Computed values

formula & symmetry & case & theory & remark & result \\
\hline
Ti3Nb2Ru5(1 0 1) & #123 & 9.0 Å thin film & PET-OMat-S (machine-learned potential) & - & surface energy 2.62 J/m² \\
LiO & P42/mnm & neutral O vacancy, 32-atom cell, Li-rich & HSE & doubtful: it includes the strain energy of another functional's geometry & formation energy -2.12 eV \\
BaOsF6 & #166 & - & HSE12 & - & calculated occupied-unoccupied gap 2.860 eV; largest on-site spin moment 1.270 μB \\
ZnGa2PoTe3 & #8 & - & DFT-LDA & doubtful: the gap is so narrow that the bands may be inverted & conduction-band effective mass 0.06 m_0 \\
BaPt2Ga2 & #139 & - & HISS & - & DOS within ~0.4 eV of E_F 0.437 states/eV per atom \\
Pd4AuSn & #12 & - & WC & - & DOS within ~0.2 eV of E_F 0.431 states/eV per atom \\
CaScTiPt2 & I-4m2 & (100) surface, 8.7 Å film & HISS & - & DOS within ~0.2 eV of E_F 0.655 states/eV per atom \\
Ag5InF8 & #82 & neutral Ag vacancy (4-fold site), 28-atom supercell, referenced to the pure elements & DFT-LDA & doubtful: it includes the strain energy of another functional's geometry & formation energy 0.83 eV \\
Co2PtNi & #139 & - & GGA-PBEsol & without LO-TO splitting & highest Γ-point phonon frequency 257 cm⁻¹ \\
La3Au4Sn2 & C2/m & - & PET-OMat-S (machine-learned potential) & - & lowest optical phonon frequency at Γ (imaginary shown as negative) 15.65 cm⁻¹ \\
RhNiP & #157 & S substitutional on P (3-fold site), 1 of 9 replaced & GGA-PBEsol & - & substitution energy E_sub 1.06 eV \\
CaHfCu4Al2 & P-6m2 & W substituting for Hf, 1 in 4 & r2SCAN+SOC & - & substitution energy E_sub 2.25 eV \\